First-principles data

Nb2MoO6 (P42/mnm) was studied in HSE06, where its computed smallest direct band-gap energy E<sub>g</sub>,dir equals 0.90 eV.